Mo5Si3 (space group I4/mcm), jump of one host Si atom into a neighboring Si vacancy, 3.79 Å jump with fractional vector -0.17, -0.33, 0.25, from the 8h Si site to the 4a Si site by LAK + a wind-force scattering model (remark: the same calculation in r2SCAN missed its lab check; its sign is often wrong in transition metals) -> wind effective charge–resistivity product K for current along the hop direction (negative if the atom is pushed with the electrons) 114 micro-ohm cm
CoSi₂ (space group Fm3̄m), freestanding 1.84-nm-thick (111)-oriented thin film, 18-atomic-layer slab, Si-terminated on both sides, unrelaxed spacing of 0.77 Å to the subsurface Co layer, ordered H adlayer of 8.2 atoms/nm² on the top surface by RPBE on rescaled r2SCAN geometries (remark: not checked against measurements) -> adsorption energy per H atom relative to ½ H₂ (negative = bound, no ZPE) -0.20 eV
AlN, iron interstitial (Feᵢ), +2 charge state, 1 × 10²⁰ defects per cm³, excluding scattering by free carriers, isotropic average by HSE06 (partly with r2SCAN force constants) + T-matrix and Boltzmann transport (remark: the same calculation in r2SCAN missed its lab check on dopants that give free carriers; the defect's scattering is probably a little low) -> lattice thermal conductivity at 300 K with a boundary scattering length of 20 nm 27.7 W/m·K, lattice thermal conductivity at 300 K with a boundary scattering length of 100 nm 58.2 W/m·K, lattice thermal conductivity at 300 K with a boundary scattering length of 1000 nm 104 W/m·K
gas-phase reaction SiMe3(O2CH) → SiHMe3 + CO2 by ωB97M(2)//PBE0-D3(BJ) (remark: not checked against measurements) -> ΔH(298 K) of reaction 79.6 kJ/mol
the gas-phase ion-pair formation e⁻ + WCp(NO) → WCp⁺ + NO⁻ + e⁻ by PBE0-D3(BJ)//ωB97X-D3(BJ) (remark: not checked against measurements; a ground state's spin is unsure) -> 0 K thermochemical threshold energy 9.96 eV
amorphous HfO₂ surface with an OH density of 6.7 nm⁻², reaction O-H* + HfCp(NMe2)3 → O-Hf(C5H5)(NMe2)2* + HNMe2 (HfCp(NMe2)3 = (cyclopentadienyl)tris(dimethylamido)hafnium) at a full inhibitor layer of trimethoxy(propyl)silane (bound by Si(nPr)(OMe)3 + H* → SiC5H13O2* + CH4O; 2.5 per nm²), less one molecule per cell,, supercell area 1.19 nm², p_gas = 10 Pa by transition-state theory on ωB97M-V//r2SCAN+rVV10 (remark: not checked against measurements; one patch of a glass that a learned potential made; with estimated vibrations) -> Arrhenius E_a of the reaction from the adsorbed state at 250 °C 1.52 eV, log10 k_fwd (k_fwd in s⁻¹, adsorbed reactant) at 250 °C -4.6, base-10 logarithm of the reverse rate coefficient in s⁻¹ at 250 °C 7.9, log10 γ (γ = reaction probability per collision) at 250 °C -13.4
H interstitial in amorphous In-Ga-Zn-O (In:Ga:Zn = 1:1:2), 162-atom supercell, sample 6, E_F at the CBM, referenced to ½H₂ by hybrid DFT (HSE06) (remark: a learned potential made the glass; not checked against measurements; includes a lasting rearrangement of the glass) -> minimum E_form over sites (q = -1, hydroxyl next to 2 trapped electrons) 0.00 eV
an isolated pair of neutral He and F atoms, lowest electronic state found, spin-unrestricted by scalar-relativistic r2SCAN -> expectation value of S² at a separation of 0.25 Å 0.75, expectation value of S² at a separation of 0.3 Å 0.75, expectation value of S² at a separation of 0.35 Å 0.75, expectation value of S² at a separation of 0.4 Å 0.75, expectation value of S² at a separation of 0.45 Å 0.75, expectation value of S² at a separation of 0.5 Å 0.75
amorphous SiO₂ structure of typical density obtained via bond-switching moves, one CO molecule, one supercell's bottleneck, ring window of 10 Si + 10 O atoms, centered 2.5 Å from the nearest atom of the guest-free host, minimum contact distance d(O–O) = 2.68 Å by r2SCAN+rVV10 (remark: the glass is a bond-switching model) -> jump length across the barrier 5.3 Å, maximum net host-atom displacement Δr_max for the jump 0.1 Å, single-hop migration barrier from the shallower site (coarser settings) 0.24 eV, saddle-point energy of that single hop relative to its lower-energy endpoint (lower-precision settings) 0.45 eV
one Sn atom on defect-free freestanding single-layer InSe, as adsorbed by r2SCAN+rVV10 -> Sn Bader charge 0.89 e, site-projected moment of Sn (Hirshfeld scheme) 0.00 Bohr magnetons, total magnetization 0 Bohr magnetons, r_min(Sn–Se) 2.67 Å
exit-channel complex of the gas-phase AlF₃ + SiH₂I₂ → AlF₂I + SiH₂FI ligand exchange, total electron spin 0 by r2SCAN-D4//ωB97X-D3(BJ) (remark: not checked against measurements) -> ΔH(298 K) relative to separated reactants -84.7 kJ/mol
gas-phase dissociative ionization e⁻ + PdCp → Pd + Cp⁺ + 2 e⁻ by CCSD(T)//ωB97X-D3(BJ) (remark: not checked against measurements; a structure keeps a stray imaginary mode) -> 0 K thermochemical threshold energy 10.38 eV